Computed values

At the rev-vdW-DF2 level, the band of the Si-O stretch of OH bonded to Si (mixed with the motion of the slab's own bonds; the higher in wavenumber of 2 such; one mode per cell) at the reacting site before the step O-H* + Si2Cl6 → O-Si(SiCl3)Cl2* + HCl (SiCl3 = trichlorosilyl) on amorphous SiO2 with a surface OH density of 4.1 nm⁻² (1.5 nm² per periodic cell) (remark: one small patch, and a learned potential made the glass) shows a mean bond distance of the stretching bonds of 1.634 Å.
According to r2SCAN+rVV10, the band of the Ge-Si stretch of SiH2 bonded to C and Ge (mixed with the motion of the slab's own bonds; one mode per cell) at the reacting site after the step SiH3CH3(g) → SiH2CH3* + H* (at the two atoms of one dimer (bare Si and bare Ge)) on silicon (001) (clean, 2x1 reconstruction) (2.4 nm² per periodic cell) (remark: the product may have lower forms) has a mean bond distance of the stretching bonds of 2.378 Å, a longitudinal Cartesian force constant between the bonded atoms of 8.4 eV/Å² and a participation of the named motion in the band of 63 %.
At the DFT (PBEsol) level, the band of the Si-N stretch of NH2 bonded to Mo and Si (mixed with the motion of the slab's own bonds; one mode per cell) at the reacting site after the step Mo(CO)6 → Mo(CO)5* + CO on β-Si3N4(0001) with 6.0 NH2 and 6.0 NH per nm² (1.5 nm² cell) (remark: the product may have lower forms) shows a mean bond distance of the stretching bonds of 1.778 Å.